## rutile SnO2 (space group P42/mnm), Al on Sn's site next to Al on Sn's site, charge -1, spin 1/2, about Cs symmetry, nucleus: Sn with 6 O at 2.04 to 2.21 Å, 2.21 Å from the atom with the most spin
r²SCAN on HSE06 geometries results
remark: the isotropic part lacks core polarization
a$_{iso}$(¹¹⁹Sn): 151 MHz
anisotropic ¹¹⁹Sn hyperfine coupling constant b (A∥ = a + 2b): 7.51 MHz